DFT results

CFLa2 [R-3m, rhombohedral]; PBEsol; cell length a 3.764 Å; lattice constant c 18.55 Å; crystallographic density D_x 6.762 g/cm^3; average distance from each atom to its closest neighbor 2.634 Å; average distance d_avg from La to the 6 nearest atoms 2.668 Å
Ge2NiPd [Pmc2_1, orthorhombic]; PBEsol; atomic volume 14.5 Å^3/atom
Al2BiSbTi4 [Pmmm, orthorhombic], 1 + 1 superlattice; SCAN (remark: doubtful: it includes the strain energy of another functional's geometry); ΔE_f -0.27 eV per atom
SnBiSbS4, sheet, two layers, turned 180°, S over S; LDA; calculated minimum vertical band gap 0.785 eV
BiGeSbTe4, ultrathin sheet; LDA (remark: doubtful: it includes the strain energy of another functional's geometry); ΔE_f -0.06 eV per atom
Ge6PbSi4Sn [Pmm2, orthorhombic], 2 + 2 superlattice; PBEsol; ΔE_f 0.10 eV per atom
SiSSe, sheet, two layers, parallel, Se over S; LDA (remark: doubtful); ionization energy 6.02 eV
LiLaCdSbAs [Pmmm], 2 + 2 superlattice; PBEsol; DOS near E_F (about ±0.4 eV) 0.354 states/eV per atom
CdHgSe2Te2Zn2 [Pmm2, orthorhombic], 2 + 2 superlattice; PET-OMat-S+D3(BJ) (machine-learned potential); ΔE_f -0.38 eV per atom
AgCMn6NZn [P4mm, tetragonal], 1 + 1 superlattice; PBEsol; atomic volume 11.0 Å^3/atom
PbSnSSe [R3m]; PBE; cell length a 4.265 Å; lattice constant c 21.00 Å; crystallographic density D_x 6.578 g/cm^3; average distance from each atom to its closest neighbor 2.957 Å; average distance d_avg from Se to the 6 nearest atoms 3.067 Å
AlAsGaP [Pmm2, orthorhombic], 2 + 2 superlattice; PBE; crystallographic density D_x 3.792 g/cm^3; average distance from each atom to its closest neighbor 2.424 Å; cell length a 3.973 Å; length of lattice vector b 3.974 Å; lattice constant c 11.24 Å; average distance d_avg from Ga to the 4 nearest atoms 2.421 Å
Ge4Ni2PdPt [Pm, monoclinic], 2 + 2 superlattice; r²SCAN (remark: doubtful: it includes the strain energy of another functional's geometry); ΔE_f -0.36 eV per atom
HgGeN2 [P3m1]; PBEsol; cell length a 3.272 Å; lattice constant c 5.923 Å; crystallographic density D_x 9.110 g/cm^3; average distance from each atom to its closest neighbor 1.943 Å
AsGaInP [P-4m2, tetragonal], 2 + 2 superlattice; PET-OMAD-S (machine-learned potential); K_0 64 GPa
AlInN4ScY [Cm, monoclinic], 1 + 1 superlattice; r²SCAN; crystallographic density D_x 5.695 g/cm^3; average distance from each atom to its closest neighbor 2.133 Å; cell length a 10.61 Å; length of lattice vector b 3.171 Å; lattice constant c 5.783 Å; cell angle beta (conventional cell) 96.22 °
Ni2PtRuSi4 [Pm, monoclinic], 1 + 1 superlattice; PET-OMat-S (machine-learned potential); atomic volume 13.4 Å^3/atom
CsCu2RbS4 [C2/m, monoclinic], 2 + 2 superlattice; r²SCAN; crystallographic density D_x 2.913 g/cm^3; average distance from each atom to its closest neighbor 2.506 Å; cell length a 13.51 Å; length of lattice vector b 6.018 Å; lattice constant c 13.29 Å; cell angle beta (conventional cell) 90.02 °
Pb2HfZrO6 [P4mm], 2 + 2 superlattice; PBEsol; m_e* 0.32 m_0
GeHf2O8Si [I-4, tetragonal]; r²SCAN (remark: doubtful: it includes the strain energy of another functional's geometry); ΔE_f -3.17 eV per atom
NiRuSi4 [P4/mmm, tetragonal], 1 + 1 superlattice; PBEsol; atomic volume 13.9 Å^3/atom
STaTe, ultrathin sheet, two layers, parallel, S over S; r²SCAN (remark: doubtful); workfunction 4.23 eV
AsFeGaO6Sb [R3, rhombohedral], 2 + 2 superlattice; MACE-MPA-0 (machine-learned potential) (remark: not the ground state); atomic volume 13.8 Å^3/atom
HgMgSeTe [Pmm2, orthorhombic]; PBE; directionally averaged hole effective mass (harmonic mean) 0.134 m_0
Ga2SeS, sheet, two layers, turned 180°, Se over Ga; LDA; binding energy per unit area between the two layers 0.155 J m⁻²
MoN4Nb2Ti [P-3m1, trigonal], 1 + 1 superlattice; PBEsol; atomic volume 10.2 Å^3/atom
CdHgSTe [Pmm2]; Stillinger-Weber (force field); atomic volume 29.1 Å^3/atom
In2SeS, sheet, two layers, turned 180°, Se over a hollow; PBE+D3(BJ); binding energy per unit area between the two layers 0.297 J m⁻²
carbon, ultrathin sheet, two layers, parallel, C over C; rev-vdW-DF2; cell length a 2.468 Å; average distance from each atom to its closest neighbor 1.425 Å; thickness t measured between outermost atomic centres 3.575 Å; centre-to-centre interlayer spacing 3.575 Å
As4PdPt [P-1, triclinic], 1 + 1 superlattice; PBEsol; ΔE_f -0.31 eV per atom
CoPdSi2 [Pmmn, orthorhombic]; LDA; DOS near E_F (about ±0.4 eV) 0.443 states/eV per atom; DOS spin polarization near E_F -17.17 %; largest local magnetic moment (spin contribution) 0.288 μB
molybdenum(IV) selenide, ultrathin sheet, two layers, turned 180°, Se over Mo; HSE06@PBE; calculated band gap 1.59 eV